With r2SCAN, we obtain for ZrFeIr (space group Imma) a shear modulus of 91 GPa and a Young's modulus of 236 GPa.
With RPBE, we obtain for the (101) surface of TiNiSi-type CoMnGe an adsorption energy of O by RPBE of -0.266 eV.
With revTPSS, we obtain for AlMg₁₁Ca (space group C2/m, #12) a formation energy of -0.02 eV per atom.
Calculations on the (1-10) surface of Tl₃SiTe₃ (space group P-1, #2) with r2SCAN+rVV10 yield a surface energy of 0.28 J/m².
Calculations on MnNiCuO₄ (space group Imma, #74) with r2SCAN+U (remark: the magnetic order is undecided) yield a largest atomic moment of 2.66 μB, a magnetisation of 0.00 T and a lead of parallel spins over the best other order of -57 meV per magnetic atom.
Calculations on Ca3Pd2Sn2 (space group Pbcm) with r2SCAN yield a volume of 24.9 Å³ per atom.
With PBEsol, we obtain for GaTa₄C₃ (space group P6₃/mmc, #194) a bulk modulus of 256 GPa.
With r2SCAN0, we obtain for Al₇ScY₈O₂₄ (space group P-1, #2) a theoretical band gap of 8.11 eV.
With r2SCAN, we obtain for zinc silicate phase IV a shear modulus of 45 GPa and a Young's modulus of 121 GPa.
With r2SCAN, we obtain for AgCs₂F₄ (space group Cmce, #64) a formation energy of -2.32 eV per atom.
With r2SCAN, we obtain for the (11-20) surface of benitoite-type TiBaSi₃O₉ an ionization potential of 6.47 eV.
Calculations on a H interstitial defect in Pd₂NiTe₂ (space group Ibam, #72) with r2SCAN yield a binding energy of one added H atom of -0.59 eV, a volume that one added H atom takes up of 6.0 Å³ and a change of the cell's net moment with one H atom added of 0.00 μB.
With r2SCAN, we obtain for the (201) surface of B20 BeAu a work function of 5.05 eV.
With r2SCAN, we obtain for the (231) surface of Au₄Cr (space group I4/m, #87) a work function of 4.94 eV.
With r2SCAN+rVV10, we obtain for a neutral Mo vacancy in 2H-molybdenum diselenide a change of the net moment by a vacancy of 4 μB.
Calculations on the (023) surface of Zr4AlN2 (space group Cmcm) with r2SCAN yield a work function of 3.40 eV.